According to r2SCAN+D3(BJ), InGa3Te4 (P3m1) has a reciprocal of the direction-averaged inverse hole effective mass of 0.225 m₀.
At the PBE level, CsAlSeTe (Fmmm, #69) (uniaxial strain ∥ [010]: +3%, transverse dimensions constant) (remark: doubtful) shows a reciprocal of the direction-averaged inverse hole effective mass of 0.640 m₀.
According to GFN1-xTB (tight binding), WMoS4 (R3m) (+3% uniaxial strain along [1-100]) has a reciprocal of the direction-averaged inverse hole effective mass of 0.624 m₀, an E(ε) − E(0) of 7.463 meV per atom and a longitudinal stress in uniaxial tension (+) or compression (−) of 4.553 GPa.
At the PW91 level, BiIn₃O₆ (R3, #146) ((112̄0) plane strained biaxially by +1.2%) (remark: doubtful) shows a reciprocal of the direction-averaged inverse hole effective mass of 2.542 m₀.
At the GLLB-SC level, scandium mononitride (P6₃/mmc, #194) ((0001) biaxial strain, ε∥ = +1.5%, ε⊥ = 0) shows a reciprocal of the direction-averaged inverse hole effective mass of 0.492 m₀.
According to PBE, a sheet of Hf2PtS5Se has a reciprocal of the direction-averaged inverse hole effective mass of 0.321 m₀.
According to GLLB-SC, TlO₄Cl (F4̄3m, #216) ((001) plane strained biaxially by +3%) (remark: doubtful) has a reciprocal of the direction-averaged inverse hole effective mass of 4.646 m₀.
At the PBE level, SnWO5 (Pmn21) (-2% biaxial strain in the (001) plane) shows a reciprocal of the direction-averaged inverse hole effective mass of 2.143 m₀, an E(ε) − E(0) of 10.68 meV per atom and an average in-plane stress (tensile positive) of -5.721 GPa.